## cubic SiSr2(110) surface
r2SCAN results
surface energy per unit area: 0.59 J m⁻²